Crystal	Space group	Method	Density [g/cm^3]	⟨d_NN⟩ (Hg site, 6-fold coordination) [Å]
orthorhombic Hg₃Pb₃STe₅	Pmmm	r2SCAN	8.624	3.124